diffusion of the interstitial H along the coincidence interface of Si-terminated CoSi2(111) with Ru(0001), coincidence lattice with 7:13 surface cells, θ = 5.2°, ε(Ru) = 2%, 2% by r2SCAN (remark: this method missed its lab check; an idealized interface) → ΔE_seg (reference: same defect in bulk CoSi2, negative = segregation favored) -0.80 eV
diffusion of the pair of substitutional P and a vacancy on Si sites along the Σ5 (310)[001] symmetric tilt grain boundary in fluorite CoSi2 by r2SCAN (remark: not checked against measurements) → ΔE_seg (reference: same defect in bulk CoSi2, negative = segregation favored) -1.91 eV